Calculated properties

MoS<sub>2</sub>, primary Mo recoil, 2H polytype, 6 S bonds, 150-atom cell, 0 K, lattice relaxed with r2SCAN+rVV10, recoil direction [-1 0.73 0.27 -0.02], 55° from a bond, straight path passing 0.8 Å from the Mo atom 3.1 Å ahead; r2SCAN molecular dynamics; farthest excursion of the struck atom (after a recoil of 6.91 eV): 0.87 Å; farthest excursion of the struck atom (after a recoil of 11.9 eV): 1.60 Å; farthest excursion of the struck atom (after a recoil of 14.3 eV): 1.72 Å; farthest excursion of the struck atom (after a recoil of 17.2 eV): 1.83 Å; farthest excursion of the struck atom (after a recoil of 20.6 eV): 1.95 Å; farthest excursion of the struck atom (after a recoil of 24.8 eV): 2.10 Å